Calculated properties

crystal  space group  case  theory  remark  result
HgCu5  Amm2  -  PET-MAD-S 1.6 (machine-learned potential)  -  atomic volume 13.3 Å3/atom
C20H14MnO10  P-1  -  LDA+U  doubtful  electron effective mass 3.31 m0
RuIr2Si2  P-3m1  -  r2SCAN  -  E_f -0.59 eV per atom
Ta5Mn4Ni  P4/mmm  at 8 GPa  r2SCAN  -  DOS within ~0.2 eV of EF 0.551 states/eV per atom